Within TASK, Ca on Ga's site with added H near the interface of Al2O3 on GaN(0001) (3.3 Å into the GaN from its (0001) gallium-face interface with Al2O3 (interface 1)) (remark: one site in one model; one charge is only metastable; its depth differs with its charge; the same calculation in HSE06 missed its lab check) is found to have a trap energy E_T − E_V for the +1/0 transition, with respect to the GaN valence band of -0.36 eV.
an O vacancy plus H close to the interface between HfO2 and the (0001) face of GaN (0.8 Å into amorphous HfO2 from interface 1 (Ga face, (0001), of GaN)) was studied in r²SCAN (remark: one site in one model; one charge is only metastable; the glass itself may hold the carrier; includes a wider rearrangement of the stack; the same calculation in HSE06 missed its lab check), where its trap energy E_T − E_V for the +1/-1 transition, with respect to the GaN valence band equals 2.96 eV.
Within HSE, an O vacancy near the interface of SiO2 on GaN(1-100) (4.5 Å into the amorphous SiO2 from interface 1, at a site bonded to 2 Si) (remark: one site in one model; a metastable level; not converged with the cell's size; this method missed its lab check) is found to have a trap energy E_T − E_V for the +2/+1 transition, with respect to the GaN valence band of 1.47 eV, an energy from the +2/+1 defect transition level up to the GaN CBM of 1.74 eV, a +2/+1 trap level above the valence band edge of amorphous SiO2 of 2.51 eV and an E_C − E_t (+2/+1, a-SiO2) of 4.96 eV.
a near-interface V_Al in a pseudomorphic Al0.5Ga0.5N/GaN(0001) heterostructure (Al0.5Ga0.5N side of interface 2, which is the N-polar (000-1) face of GaN, 6.0 Å in, 4 N nearest neighbours) was studied in HSE (remark: one site in one model; a metastable level; a broken-symmetry spin state; this method missed its lab check), where its trap energy E_T − E_V for the +1/0 transition, with respect to the GaN valence band equals 0.51 eV, its energy from the +1/0 defect transition level up to the GaN CBM equals 2.70 eV, its trap energy E_T − E_V for the +1/0 transition, with respect to the Al0.5Ga0.5N valence band equals 0.97 eV and its energy from the +1/0 defect transition level up to the Al0.5Ga0.5N CBM equals 3.17 eV.
Si on Ga's site with added H near the interface of pseudomorphic Al0.25Ga0.75N on GaN(0001) (4.2 Å into the Al0.25Ga0.75N from interface 1, the Ga face, (0001), of GaN against Al0.25Ga0.75N) was studied in HSE (remark: one site in one model; a metastable level; the passivant doesn't stay bonded at the defect; this method missed its lab check), where its trap energy E_T − E_V for the +1/0 transition, with respect to the GaN valence band equals 1.37 eV.
Within HISS, a Ga vacancy near the interface of Al2SiO5 on GaN(0001) (6.1 Å into the GaN from interface 1, the Ga face, (0001), of GaN against Al2SiO5, at a site bonded to 4 N) (remark: one site in one model; the same calculation in HSE06 missed its lab check) is found to have a trap energy E_T − E_V for the 0/-1 transition, with respect to the GaN valence band of 1.74 eV, a trap energy E_T − E_V for the -1/-2 transition, with respect to the GaN valence band of 2.22 eV and a trap energy E_T − E_V for the -2/-3 transition, with respect to the GaN valence band of 2.62 eV.
Within TASK, a gallium dangling bond back-bonded to three N atoms with an F atom added, near the interface of Si3N4 on GaN(1-100) (depth in GaN = 0.6 Å, relative to interface 1) (remark: one site in one model; a metastable level in HSE06; a lower structure may be missing; the passivant also bonds to other atoms; the carrier is trapped on other atoms nearby; the same calculation in HSE06 missed its lab check) is found to have a trap energy E_T − E_V for the +1/0 transition, with respect to the GaN valence band of 0.76 eV.